1. Sn2AgNi2Pd (No. 65): hybrid DFT (HSE06) bulk modulus B 113 GPa
2. Ga2AsBi (I-42d): DFT-PBEsol bulk modulus B 53 GPa
3. GaMoN2 (No. 156): PET-MAD-S 1.6 (machine-learned potential) bulk modulus B 223 GPa
4. VTi3C2Sb2 (No. 156): PET-OMAD-S (machine-learned potential) bulk modulus B 150 GPa
5. SnInCu (No. 166): DFT-PBEsol bulk modulus B 73 GPa
6. NbTaZr (No. 156): DFT-PBEsol bulk modulus B 151 GPa
7. Zn2Pd3CdMg2 (No. 71): DFT-PBEsol bulk modulus B 113 GPa
8. SrNiCuGa (R3m): PET-OMat-S (machine-learned potential) bulk modulus B 59 GPa
9. SnLiCsBr5Cl (No. 1): DFT-PBEsol bulk modulus B 12 GPa
10. NaVNiAs2 (I-4m2): DFT (r2SCAN) bulk modulus B 42 GPa
11. Ni4Nb (No. 87): PET-OMat-S (machine-learned potential) bulk modulus B 200 GPa
12. Cu2GeSiAs4 (I-42m): PET-MAD-S 1.6 (machine-learned potential) bulk modulus B 76 GPa
13. ZnMg4Se5 (No. 160): HISS bulk modulus B 54 GPa
14. BiIn (No. 216): DFT (r2SCAN) bulk modulus B 36 GPa
15. BaIn2P2 (R-3m): DFT-PBEsol bulk modulus B 53 GPa
16. BaLiAs (No. 129): DFT-PBEsol bulk modulus B 37 GPa